[GGA-PBEsol] HfTa4C5 (space group C2/m), B substituting for C (next to 6 Ta), 1 in 15: density of states within about 0.4 eV of the Fermi level = 0.281 states/eV per atom